Computed values

Q: What does MACE-MPA-0 (machine-learned potential) give for monoclinic K₄Rb₄Se₃S [Pm]?
A: The S-wave velocity of the polycrystalline material is 1.715 km/s and the elastic Debye temperature θ_D is 172.4 K.

Task: estimate the MACE-MPA-0 (machine-learned potential) result for tetragonal In₂VNb₅ [I4/mmm].
Answer: S-wave velocity of the polycrystalline material 2.366 km/s and elastic Debye temperature θ_D 298.4 K

Q: What does DFT (LDA) give for PbGe3O8 [Cmmm]?
A: The S-wave velocity of the polycrystalline material is 3.704 km/s and the elastic Debye temperature θ_D is 567.4 K.

Task: estimate the DFT-HSE06 result for TiZr2N [Immm].
Answer: S-wave velocity of the polycrystalline material 3.887 km/s and elastic Debye temperature θ_D 503.0 K